When Co<sub>2</sub>Ni<sub>4</sub>Pt<sub>3</sub> (C2/m) is calculated with DFT (r2SCAN), the mean Bader basin volume V<sub>Bader</sub> of Co is 10.0 Å³, the mean Bader basin volume V<sub>Bader</sub> of Ni is 10.3 Å³ and the mean Bader basin volume V<sub>Bader</sub> of Pt is 16.6 Å³.
When Ti<sub>2</sub>RhIr (Fm-3m) is calculated with DFT (r2SCAN), the mean Bader basin volume V<sub>Bader</sub> of Ti is 9.2 Å³, the mean Bader basin volume V<sub>Bader</sub> of Rh is 18.6 Å³ and the mean Bader basin volume V<sub>Bader</sub> of Ir is 22.5 Å³.
We ran DFT (r2SCAN) on Y<sub>3</sub>Rh<sub>2</sub>Pt (P4/mmm) and found that its mean Bader basin volume V<sub>Bader</sub> of Y is 14.5 Å³, its mean Bader basin volume V<sub>Bader</sub> of Rh is 25.7 Å³ and its mean Bader basin volume V<sub>Bader</sub> of Pt is 27.2 Å³.
When CsTmMo2O8 (P-3m1) is calculated with DFT (r2SCAN), the mean Bader basin volume V<sub>Bader</sub> of Cs is 36.5 Å³, the mean Bader basin volume V<sub>Bader</sub> of Tm is 12.5 Å³, the mean Bader basin volume V<sub>Bader</sub> of Mo is 11.6 Å³ and the mean Bader basin volume V<sub>Bader</sub> of O is 19.6 Å³.
We ran DFT (r2SCAN) on IrZn<sub>3</sub> (I4/mmm) and found that its mean Bader basin volume V<sub>Bader</sub> of Ir is 19.9 Å³ and its mean Bader basin volume V<sub>Bader</sub> of Zn is 11.5 Å³.
When Hg3PF6 (P-31m) is calculated with DFT (r2SCAN), the mean Bader basin volume V<sub>Bader</sub> of Hg is 24.2 Å³, the mean Bader basin volume V<sub>Bader</sub> of P is 2.2 Å³ and the mean Bader basin volume V<sub>Bader</sub> of F is 14.4 Å³.
When Ra<sub>2</sub>EuWO<sub>6</sub> (Fm-3m) is calculated with DFT (r2SCAN), the mean Bader basin volume V<sub>Bader</sub> of Ra is 26.4 Å³, the mean Bader basin volume V<sub>Bader</sub> of Eu is 15.8 Å³, the mean Bader basin volume V<sub>Bader</sub> of W is 8.8 Å³ and the mean Bader basin volume V<sub>Bader</sub> of O is 13.9 Å³.
We ran DFT (r2SCAN) on Nb<sub>2</sub>Pd<sub>3</sub>Se<sub>8</sub> (Pbam) and found that its mean Bader basin volume V<sub>Bader</sub> of Pd is 17.9 Å³, its mean Bader basin volume V<sub>Bader</sub> of Nb is 12.9 Å³ and its mean Bader basin volume V<sub>Bader</sub> of Se is 28.1 Å³.
When ErFe6Sn6 intermetallic (Cmcm) is calculated with DFT (r2SCAN), the mean Bader basin volume V<sub>Bader</sub> of Er is 15.9 Å³, the mean Bader basin volume V<sub>Bader</sub> of Fe is 13.6 Å³ and the mean Bader basin volume V<sub>Bader</sub> of Sn is 21.4 Å³.
We ran r2SCAN+rVV10 on Na<sub>2</sub>LiSnBr<sub>6</sub> (R3) and found that its mean Bader basin volume V<sub>Bader</sub> of Na is 9.3 Å³, its mean Bader basin volume V<sub>Bader</sub> of Li is 4.0 Å³, its mean Bader basin volume V<sub>Bader</sub> of Sn is 18.6 Å³ and its mean Bader basin volume V<sub>Bader</sub> of Br is 40.8 Å³.
We ran r2SCAN+rVV10 on GaS (P-6m2) and found that its mean Bader basin volume V<sub>Bader</sub> of Ga is 15.5 Å³ and its mean Bader basin volume V<sub>Bader</sub> of S is 27.5 Å³.
We ran DFT (r2SCAN) on ScSbO<sub>4</sub> (Cmmm) and found that its mean Bader basin volume V<sub>Bader</sub> of Sc is 8.3 Å³, its mean Bader basin volume V<sub>Bader</sub> of Sb is 9.2 Å³ and its mean Bader basin volume V<sub>Bader</sub> of O is 13.4 Å³.
We ran r2SCAN+rVV10 on C<sub>12</sub>H<sub>15</sub>CuN<sub>3</sub>O<sub>5</sub> (P-1) and found that its mean Bader basin volume V<sub>Bader</sub> of N is 17.8 Å³, its mean Bader basin volume V<sub>Bader</sub> of H is 5.8 Å³, its mean Bader basin volume V<sub>Bader</sub> of Cu is 9.1 Å³, its mean Bader basin volume V<sub>Bader</sub> of C is 9.2 Å³ and its mean Bader basin volume V<sub>Bader</sub> of O is 15.8 Å³.
When Rb<sub>3</sub>PuF<sub>7</sub> (Cm) is calculated with r2SCAN+U, the mean Bader basin volume V<sub>Bader</sub> of Rb is 26.1 Å³, the mean Bader basin volume V<sub>Bader</sub> of Pu is 16.1 Å³ and the mean Bader basin volume V<sub>Bader</sub> of F is 17.1 Å³.
We ran DFT (r2SCAN) on Li<sub>3</sub>RhH<sub>6</sub> (Pnma) and found that its mean Bader basin volume V<sub>Bader</sub> of Li is 3.6 Å³, its mean Bader basin volume V<sub>Bader</sub> of Rh is 18.7 Å³ and its mean Bader basin volume V<sub>Bader</sub> of H is 9.1 Å³.
We ran r2SCAN+U on Mn<sub>3</sub>O<sub>2</sub>F<sub>4</sub> (P2<sub>1</sub>/c) and found that its mean Bader basin volume V<sub>Bader</sub> of Mn is 8.7 Å³, its mean Bader basin volume V<sub>Bader</sub> of O is 13.7 Å³ and its mean Bader basin volume V<sub>Bader</sub> of F is 12.6 Å³.
We ran r2SCAN+rVV10 on Bi<sub>2</sub>OSe<sub>2</sub> (Cmc2<sub>1</sub>) and found that its mean Bader basin volume V<sub>Bader</sub> of Bi is 22.2 Å³, its mean Bader basin volume V<sub>Bader</sub> of O is 13.9 Å³ and its mean Bader basin volume V<sub>Bader</sub> of Se is 32.1 Å³.
We ran r2SCAN+rVV10 on La4SnSbO (Cmcm) and found that its mean Bader basin volume V<sub>Bader</sub> of La is 25.6 Å³, its mean Bader basin volume V<sub>Bader</sub> of Sn is 44.4 Å³, its mean Bader basin volume V<sub>Bader</sub> of Sb is 44.5 Å³ and its mean Bader basin volume V<sub>Bader</sub> of O is 12.8 Å³.
When AgAu<sub>7</sub>Ga<sub>2</sub> (I4/mmm) is calculated with DFT (r2SCAN), the mean Bader basin volume V<sub>Bader</sub> of Ag is 15.5 Å³, the mean Bader basin volume V<sub>Bader</sub> of Au is 20.5 Å³ and the mean Bader basin volume V<sub>Bader</sub> of Ga is 11.5 Å³.
When Cu2ZrGa (Fm-3m) is calculated with DFT (r2SCAN), the mean Bader basin volume V<sub>Bader</sub> of Cu is 14.8 Å³, the mean Bader basin volume V<sub>Bader</sub> of Zr is 13.6 Å³ and the mean Bader basin volume V<sub>Bader</sub> of Ga is 15.8 Å³.
When Cr<sub>7</sub>Mn (R-3m) is calculated with DFT (r2SCAN), the mean Bader basin volume V<sub>Bader</sub> of Cr is 13.2 Å³ and the mean Bader basin volume V<sub>Bader</sub> of Mn is 13.5 Å³.
When Hf<sub>2</sub>MnNi<sub>3</sub> (P6<sub>3</sub>/mmc) is calculated with DFT (r2SCAN), the mean Bader basin volume V<sub>Bader</sub> of Hf is 14.2 Å³, the mean Bader basin volume V<sub>Bader</sub> of Mn is 12.9 Å³ and the mean Bader basin volume V<sub>Bader</sub> of Ni is 14.4 Å³.
When Sc<sub>2</sub>MnPdC (P4/mmm) is calculated with DFT (r2SCAN), the mean Bader basin volume V<sub>Bader</sub> of Sc is 10.7 Å³, the mean Bader basin volume V<sub>Bader</sub> of Mn is 14.4 Å³, the mean Bader basin volume V<sub>Bader</sub> of Pd is 28.6 Å³ and the mean Bader basin volume V<sub>Bader</sub> of C is 13.9 Å³.
When SnB<sub>4</sub>S<sub>7</sub> (Pmn2<sub>1</sub>) is calculated with DFT (r2SCAN), the mean Bader basin volume V<sub>Bader</sub> of Sn is 23.5 Å³, the mean Bader basin volume V<sub>Bader</sub> of B is 3.8 Å³ and the mean Bader basin volume V<sub>Bader</sub> of S is 22.4 Å³.